| Formula | System | Method | Remark | ΔG‡ of TS5 measured from the separated reactants (H-transfer step, 25 °C) [kJ mol⁻¹] | ΔG of the product complex vs. separated reactants (25 °C) [kJ mol⁻¹] |
|---|---|---|---|---|---|
| Si–Ge bond cleavage in SiF₃-Ge(SiH₃)₃ (a cluster model of SiGe) by F⁻ in aqueous solution | microsolvated by 3 extra waters, 1 mol/L etchant, associative route | ωB97M-V/SMD//B3LYP-D4 | this method missed its lab check | -14.3 | -108.1 |